Simulation summary

Calculations on Bi replacing C in 4H-silicon carbide (site 2b, first coordination shell 4 × Si, average site–Si distance 1.88 Å) with r²SCAN with HSE06 band edges (remark: spin-orbit coupling matters here, and is left out; the host's gap may be too narrow; this method missed its lab check) yield a double donor level (+2/+1) above Ev of 0.35 eV, a double donor level (+2/+1) below Ec of 2.79 eV, a donor level (+1/0) above Ev of 2.90 eV and a donor ionization energy (+1/0) of 0.24 eV. With r²SCAN with HSE06 band edges + a polaron self-interaction correction, we obtain for Mg replacing Ga in hexagonal gallium nitride (remark: may be too deep; the host's gap may be too narrow; this method missed its lab check) an acceptor ionization energy (0/-1) of 0.32 eV and an acceptor level (0/-1) below Ec of 2.90 eV. When GaN (P63mc) is measured, the defect level above the valence band is 0.17 eV (for Mg, acceptor, approximate) and the defect level below the conduction band is 3.2 eV (for Mg, acceptor, approximate). With r²SCAN+rVV10+SOC, we obtain for P at the S site of monolayer SnS in its puckered, phosphorene-type phase (free-standing) (remark: an unsure charge correction; such values missed their lab check) a double donor level (+2/+1) above Ev of -0.48 eV, a double donor level (+2/+1) below Ec of 2.27 eV and a (+2/+1) transition level referenced to vacuum of -5.44 eV. Calculations on Ir_i in amorphous Si3N4 (ground-state site in each structural model, averaged over models) with PBEsol on r²SCAN geometries (remark: not checked against measurements; a learned potential made the glass; the guest binds to a flaw of the glass in some cells; charge or spin leaves the guest in some cells; an electronic state is unsure; inside a band) yield a triple donor level (+3/+2) above Ev of -0.01 eV. With HSE06 hybrid DFT, we obtain for Mo replacing Al in 2H-aluminum nitride (ground-state configuration in each charge state) (remark: the spin is unsure; not checked against measurements) an acceptor ionization energy (0/-1) of 4.34 eV, a d(ET − EV)/dp, 0/-1 level of 24 meV/GPa and a pressure coefficient of the energy separation from the (0/-1) level up to the CBM of 19 meV/GPa. Calculations on Ta replacing Y in cubic yttrium oxide (24d site, 6-fold O coordination, mean distance 2.28 Å) with DD-RSH-CAM (remark: spin-orbit coupling matters here, and is left out; less sure for a partly filled d or f shell; a charge may not be stable; the carriers may be the host's own; the host's gap may be too wide) yield a double acceptor level (-1/-2) above Ev of 6.84 eV and a double acceptor level (-1/-2) below Ec of 0.24 eV. Calculations on the N_Te substitution with a neighbouring V_Te on the far side of free-standing 1L 2H-MoTe2 with r²SCAN+rVV10+SOC (remark: such values missed their lab check) yield a double acceptor level (-1/-2) above Ev of 1.67 eV, a double acceptor level (-1/-2) below Ec of -0.63 eV and a (-1/-2) transition level referenced to vacuum of -3.27 eV. With rev-vdW-DF2, we obtain for Hf on Mo's site in free-standing monolayer 2H-MoS2 (remark: such values missed their lab check) a donor level (+1/0) above Ev of -0.23 eV, a donor ionization energy (+1/0) of 1.96 eV, a (+1/0) transition level referenced to vacuum of -6.39 eV, an acceptor ionization energy (0/-1) of 0.66 eV, an acceptor level (0/-1) below Ec of 1.07 eV and a (0/-1) transition level referenced to vacuum of -5.50 eV. With dielectric-dependent range-separated hybrid r²SCAN, we obtain for an adatom of Mo on the S face on free-standing monolayer MoSSe (Janus 2H) (remark: the same atoms are lower as another defect; such values missed their lab check) a donor level (+1/0) above Ev of 1.69 eV, a donor ionization energy (+1/0) of 0.91 eV and a (+1/0) transition level referenced to vacuum of -4.65 eV. With G0W0@r²SCAN + r²SCAN relaxation energies, we obtain for interstitial W in ordered Hf0.5Zr0.5O2 in Cmmm, no. 65 (remark: a lower state may be missing; spin-orbit coupling matters here, and is left out; less sure for a partly filled d or f shell; the carriers may be the host's own; a charge may not be stable; the host's gap may be too narrow; not converged with the cell's size; not checked against measurements) a transition level (-2/-4) above Ev of 5.15 eV. With HSE06 hybrid DFT, we obtain for interstitial Fe adjacent to interstitial H in silicon-I (spin magnetic moments of 2 and 3 μB in charge states +1 and 0, respectively, metastable in charge state 0) a donor level (+1/0) above Ev of 0.70 eV and a donor ionization energy (+1/0) of 0.44 eV. Calculations on interstitial Cl in corundum (alumina) with G0W0@r²SCAN + r²SCAN relaxation energies (remark: a lower state may be missing; the guest may have taken a host atom's site; an unsure finite-size correction; the host's gap may be too narrow; the carriers probably lie mostly on the host's atoms; not converged with the cell's size; not checked against measurements) yield a transition level (+3/+1) above Ev of 2.21 eV. With G0W0@r²SCAN + r²SCAN relaxation energies, we obtain for Pd on C's site in C in Fd-3m (remark: less sure for a partly filled d or f shell; the host's gap may be too narrow; a doubtful quasiparticle; not converged with the cell's size; not checked against measurements) a donor level (+1/0) above Ev of 2.70 eV. Calculations on chromium ad-atom on a free-standing single sheet of hexagonal BN with rev-vdW-DF2 (remark: such values missed their lab check) yield a donor level (+1/0) above Ev of 0.88 eV and a (+1/0) transition level referenced to vacuum of -5.09 eV. Calculations on interstitial Mo in monoclinic hafnium oxide (spin magnetic moments of 1 and 2 μB in charge states +3 and +2, respectively, metastable in charge state +2) with DD-r²SCAN yield a triple donor level (+3/+2) above Ev of 3.55 eV and a triple donor level (+3/+2) below Ec of 3.03 eV. Calculations on F replacing O in rutile (titanium dioxide) with DD-RSH-CAM (remark: this method missed its lab check) yield a donor level (+1/0) above Ev of 3.44 eV and a donor ionization energy (+1/0) of 0.64 eV. Calculations on Ru replacing Sr in cubic strontium titanate with r²SCAN with HSE06 band edges (remark: less sure for a partly filled d or f shell; a charge may not be stable; the host's gap is unsure) yield a transition level (+4/+3) above Ev of 0.88 eV, a transition level (+4/+3) below Ec of 2.45 eV, a triple donor level (+3/+2) above Ev of 1.11 eV, a triple donor level (+3/+2) below Ec of 2.22 eV, a transition level (0/-2) above Ev of 3.18 eV and a transition level (0/-2) below Ec of 0.15 eV. Calculations on substrate-free 1L-InSe with one adsorbed N atom with r²SCAN+rVV10+SOC (remark: the same atoms are lower as another defect; such values missed their lab check) yield a donor level (+1/0) above Ev of 0.19 eV, a donor ionization energy (+1/0) of 1.86 eV, a (+1/0) transition level referenced to vacuum of -6.05 eV, an acceptor ionization energy (0/-1) of 1.87 eV, an acceptor level (0/-1) below Ec of 0.17 eV and a (0/-1) transition level referenced to vacuum of -4.37 eV. Calculations on Ga_W defect in a free-standing 2H-WSe2 monolayer with r²SCAN+rVV10 (remark: such values missed their lab check) yield a donor level (+1/0) above Ev of -0.08 eV, a donor ionization energy (+1/0) of 1.78 eV, a (+1/0) transition level referenced to vacuum of -5.42 eV, an acceptor ionization energy (0/-1) of 1.00 eV, an acceptor level (0/-1) below Ec of 0.71 eV and a (0/-1) transition level referenced to vacuum of -4.35 eV. With r²SCAN with HSE06 band edges, we obtain for C replacing Ba in rhombohedral barium titanate in R3m, no. 160 (remark: the host's gap is unsure) a transition level (+2/0) above Ev of 3.32 eV and a transition level (+2/0) below Ec of 0.64 eV. With HSE06 hybrid DFT, we obtain for As replacing Si adjacent to an O monovacancy in alpha-quartz silica (spin magnetic moments of 0 and 1 μB in charge states +1 and 0, respectively, metastable in charge state +1) a donor level (+1/0) above Ev of 4.52 eV and a donor ionization energy (+1/0) of 3.30 eV. Calculations on an oxygen–zinc divacancy in IGZO (InGaZnO4) in P2/m, no. 10 (ordered cation arrangement, at the O site with 2 Ga and 2 Zn nearest neighbours, mean distance 1.99 Å, net magnetization 0 μB in charge state +2 and 1 μB in charge state +1, metastable structure in charge state +2) with HSE06 hybrid DFT (remark: may be a broken-symmetry spin state; one charge is never the lowest (negative U)) yield a double donor level (+2/+1) above Ev of 0.34 eV and a double donor level (+2/+1) below Ec of 2.68 eV. Calculations on single Ni adatom on a freestanding 1T-PtSe2 monolayer with r²SCAN+rVV10+SOC (remark: such values missed their lab check) yield an acceptor ionization energy (0/-1) of 1.25 eV, an acceptor level (0/-1) below Ec of 0.14 eV and a (0/-1) transition level referenced to vacuum of -4.50 eV. With HSE06 hybrid DFT, we obtain for Mg replacing Ga in monoclinic gallium oxide (ground-state configuration in each charge state) (remark: not checked against measurements) an acceptor ionization energy (0/-1) of 0.80 eV, a d(ET − EV)/dp, 0/-1 level of -6 meV/GPa and a pressure coefficient of the energy separation from the (0/-1) level up to the CBM of 52 meV/GPa. Measurements on Ga2O3 (β, C2/m) find a defect level above the valence band of 1.05 eV (for Mg, acceptor, peak specific to Mg doping, approximate, PICTS). With DD-RSH-CAM, we obtain for interstitial Fe in ordered Ga0.125Al0.875N in Cm, no. 8 (ordered alloy) (remark: a lower state may be missing; less sure for a partly filled d or f shell; this method missed its lab check) a triple donor level (+3/+2) above Ev of 0.99 eV, a triple donor level (+3/+2) below Ec of 5.00 eV, a double donor level (+2/+1) above Ev of 3.02 eV, a double donor level (+2/+1) below Ec of 2.96 eV, a donor level (+1/0) above Ev of 5.32 eV and a donor ionization energy (+1/0) of 0.67 eV. With r2SCAN meta-GGA, we obtain for a-In-Zn-O (In:Zn = 1:5) containing an O_i defect (avg. over sites) (remark: a learned potential made the glass; not checked against measurements, and a related check on crystals missed) a transition level (0/-2) above Ev of 0.35 eV. With HSE06 hybrid DFT, we obtain for I replacing Si in FeSi-type ruthenium monosilicide (remark: an unsure finite-size correction; spin-orbit coupling matters here, and is left out; a less sure level; a charge may not be stable; this method missed its lab check) a triple donor level (+3/+2) above Ev of 0.28 eV, a triple donor level (+3/+2) below Ec of 0.47 eV, a double donor level (+2/+1) above Ev of 0.40 eV and a double donor level (+2/+1) below Ec of 0.35 eV. With r²SCAN with HSE06 band edges, we obtain for Y on Be's site in wurtzite BeO in P63mc (remark: an unsure finite-size correction; less sure for a partly filled d or f shell; the host's gap may be too narrow; the carriers probably lie mostly on the host's atoms; this method missed its lab check) a triple acceptor level (-2/-3) above Ev of 9.00 eV and a triple acceptor level (-2/-3) below Ec of 0.56 eV. With DD-RSH-CAM, we obtain for Mo replacing Y in rhombohedral yttrium oxyfluoride (remark: less sure for a partly filled d or f shell; the host's gap may be too wide) a triple donor level (+3/+2) above Ev of 2.89 eV, a triple donor level (+3/+2) below Ec of 5.63 eV, a double donor level (+2/+1) above Ev of 3.63 eV, a double donor level (+2/+1) below Ec of 4.90 eV, a donor level (+1/0) above Ev of 5.40 eV and a donor ionization energy (+1/0) of 3.12 eV. Calculations on interstitial W in zinc-blende AlAs in F-43m with r²SCAN with HSE06 band edges (remark: a lower state may be missing; spin-orbit coupling matters here, and is left out; less sure for a partly filled d or f shell) yield a double donor level (+2/+1) above Ev of 0.58 eV, a double donor level (+2/+1) below Ec of 1.51 eV, a donor level (+1/0) above Ev of 1.13 eV and a donor ionization energy (+1/0) of 0.96 eV. With G0W0@r²SCAN + r²SCAN relaxation energies, we obtain for B replacing O in m-zirconia (4e Wyckoff site with mixed coordination by zirconium (3) and oxygen (1), ⟨d⟩ = 2.21 Å over all neighbours) (remark: the host's gap may be too narrow; not converged with the cell's size; not checked against measurements) a transition level (+3/+1) above Ev of 3.72 eV. With HSE06 hybrid DFT, we obtain for interstitial Al in paratellurite (tellurium dioxide) (remark: a lower state may be missing; the host's gap may be too narrow; this method missed its lab check) a transition level (+3/+1) above Ev of 2.18 eV and a transition level (+3/+1) below Ec of 2.03 eV.